DFT results

PBE gives a tin atom occupying a gallium lattice site in Al2GaInO6 (R3) (1-in-4 replacement) an a-axis lattice constant of 5.121 angstrom, a unit cell dimension c of 13.52 angstrom, a ⟨d⟩ from the doped site to its 6 NNs of 2.174 angstrom and a relative change in volume per atom of 2.226 %.
r²SCAN+D3(BJ) predicts that a 2D form of 4H-PbI2 (thickness of 3 layers) has an electron affinity of 3.73 eV.
PBE gives the (110) surface of In4Au (Ccce) (film thickness 8.6 Å) a γ_surf of 0.45 J m-2.
PBEsol predicts that Ti substituting for Al in GaAlAsSb (P3m1) (1 in 9) has an a-axis lattice constant of 4.177 angstrom, a unit cell dimension c of 6.904 angstrom, a ⟨d⟩ from the doped site to its 4 NNs of 2.599 angstrom and a relative change in volume per atom of 0.287 %.
BLYP+D3(BJ) gives a carbon atom occupying a nitrogen lattice site (site 1 of 2) in beta-Si3N4 (1-in-24 replacement) a cell spin magnetic moment of 1 Bohr magnetons and a highest spin moment of any atom of 0.675 Bohr magnetons.
MACE-MPA-0 (machine-learned potential) gives Si5GeN8 (I-4) a ΔH_mix relative to Ge3N4 (I-43d) and Si3N4 (I-43d) of 11.38 meV/atom.
LDA predicts that a gallium atom occupying a zinc lattice site (3-fold site) in SnZn2GeO6 (R3) (1-in-8 replacement) has a substitution energy E_sub of 0.39 eV.
PBEsol gives a neutral interstitial oxygen atom in luzonite-type InGa3P4 (supercell of 32 atoms) a max. displacement of host atoms of 0.450 angstrom.
PBE+D3(BJ) predicts that GaInSSe (R3m) has an a-axis lattice constant of 3.804 angstrom, a unit cell dimension c of 24.01 angstrom, a crystallographic density Dx of 4.895 g/cc, a nearest-neighbor distance averaged over all atoms of 2.512 angstrom and an average spacing between adjacent layers of 8.002 angstrom.
LAK predicts that Li (R-3m) has a DOS within ~0.4 eV of EF of 0.422 states/eV per atom.
PBE+D3(BJ) predicts that Cs2CdCl3F (I4mm) has a ΔHf of -2.11 eV per atom.
r2SCAN gives AgPS3 (C2/m) (remark: doubtful) a reciprocal of the direction-averaged inverse hole effective mass of 1.488 m₀.
HSE06 gives the (010) surface of InSc2N3 (Immm) (film thickness 9.2 Å) an IP of 4.53 eV.
HSE06@PBE predicts that the (001) surface of Hg2P3Cl (C2/c) (11.2 Å film) has an IP of 5.41 eV.
PBE gives TiInF4 (P-43m) a volume of 23.6 A^3/atom.
PBE gives Br substituting for Te in Cd3Se2Te (P-3m1) (1 in 4) a substitution energy E_sub of -1.29 eV.